Calculated properties

When polar Pca2₁ Hf0.5Zr0.5O2 containing Ba on 6.25% of cation sites together with compensating O-site vacancies on 3.12% of O sites (epitaxially strained to the (001) plane of the polar phase at +2% biaxial strain, in its own lowest-energy orientation, single Hf15Zr15Ba2O62 SQS) is calculated with DFT (LDA) (remark: not checked against measurements), the ΔE relative to the polar Pca2_1 film is -18.8 meV per formula unit.

We ran r2SCAN+rVV10 on Y-doped tetragonal (P42/nmc) ZrO2 with Y on 12.5% of cation sites and compensating vacancies on 3.12% of O sites (epitaxially strained to the (001) plane of the polar phase at -2% biaxial strain, in its own lowest-energy orientation, single Zr28Y4O62 SQS) (remark: this method missed its lab check; a more distorted form of the stress-free polar phase is lower) and found that its ΔE relative to the polar Pca2_1 film is -65.3 meV per formula unit.

When (La,Nb)-codoped HfO2 in the non-polar Pbcn phase, with La on 6.25% and Nb on 6.25% of cation sites (epitaxially strained to the (001) plane of the polar phase at 0% biaxial strain, in its own lowest-energy orientation, single Hf28La2Nb2O64 SQS) is calculated with HSE06 on r2SCAN+rVV10 geometries (remark: not checked against measurements), the ΔE relative to the polar Pca2_1 film is 1.5 meV per formula unit.

When polar Pca2₁ Hf0.5Zr0.5O2 containing Sc on 12.5% of cation sites together with compensating O-site vacancies on 3.12% of O sites (epitaxially strained to the (001) plane of the polar phase at +2% biaxial strain, in its own lowest-energy orientation, single Hf14Zr14Sc4O62 SQS) is calculated with DFT (PBEsol) (remark: not checked against measurements), the ΔE relative to the polar Pca2_1 film is -13.4 meV per formula unit.

We ran DFT (LDA) on defective monoclinic ZrO2 (P21/c) containing non-charge-compensated O vacancies, 1.56% of O sites (lattice-matched to the (001) plane of the polar phase at +2% biaxial strain, in its own lowest-energy orientation, Zr32O63 supercell) (remark: not checked against measurements) and found that its ΔE relative to the polar Pca2_1 film is -63.6 meV per formula unit.

We ran DFT (r2SCAN) on La- and Ta-codoped o-ZrO2 (Pca2₁), La at 6.25% and Ta at 6.25% of the cation sublattice (epitaxially strained to the (001) plane of the polar phase at -2% biaxial strain, in its own lowest-energy orientation, single Zr28La2Ta2O64 SQS) (remark: not checked against measurements) and found that its ΔE relative to the polar Pca2_1 film is -20.4 meV per formula unit.

When Hf0.5Zr0.5O2:Sn (6.25 cat%) in the monoclinic P21/c phase (epitaxially strained to the (001) plane of the polar phase at -2% biaxial strain, in its own lowest-energy orientation, single Hf15Zr15Sn2O64 SQS) is calculated with HSE06 on r2SCAN+rVV10 geometries (remark: not checked against measurements), the ΔE relative to the polar Pca2_1 film is -51.0 meV per formula unit.

When HfO2 + 6.25 at.% Sc (cation basis), orthorhombic Pbca, antipolar, with 1.56% of O sites empty to balance the dopant charge (epitaxially strained to the (111) plane of the polar phase at -3% biaxial strain, in its own lowest-energy orientation, single Hf30Sc2O63 SQS) is calculated with DFT (LDA) (remark: not checked against measurements), the ΔE relative to the polar Pca2_1 film is -28.0 meV per formula unit.